Compound  System  Theory  Remark  C_Q(⁹⁵Mo) [MHz]
wurtzite gallium nitride  point defect Mo(i), charge +3, spin 3/2, about Cs symmetry, nucleus: Mo with 6 N at 2.04 to 2.45 Å and 5 Ga at 2.44 to 2.69 Å, part of the defect and with the most spin  PBEsol on HSE06 geometries  not checked against measurements  1.04